Calculated properties

Crystal & Symmetry & Method & ΔH$_{f}$ [eV per atom] & experimental value \\
\hline
CrBa$_{3}$O$_{6}$ & R$\bar{3}$, rhombohedral & PBEsol & -2.36 & - \\
In4AsP3 & Amm2 & r2SCAN & -0.38 & - \\
GaZr7Mo8O32 & C2 & r²SCAN+U & -2.77 & - \\
MgY$_{4}$S$_{2}$ & Cmcm, orthorhombic & r2SCAN & -1.31 & - \\
Bi$_{8}$MnAl$_{7}$B$_{16}$O$_{48}$ & C2, monoclinic & r2SCAN & -2.41 & - \\
Al$_{2}$GaN$_{3}$ & Cmc2$_{1}$, orthorhombic & HSE06 & -1.19 & - \\
Ti$_{3}$SiC & Pm$\bar{3}$m, cubic & r2SCAN & -0.64 & - \\
BeHfTe & P4/nmm & r²SCAN+rVV10 & -0.06 & - \\
AgCu$_{2}$Pd$_{2}$Pr & Imm2, orthorhombic & r2SCAN & -0.46 & - \\
CaGe$_{4}$O$_{9}$ & P321, trigonal & r2SCAN & -2.03 & - \\
ZrHf$_{2}$C$_{2}$ & C2/m, monoclinic & r2SCAN & -0.92 & - \\
Nd2S3 & Pnma & HSE06+D3 & -2.43 & formation enthalpy -1125.5 kJ/mol, or -2.333 eV/atom (orthorhombic, 298 K) \\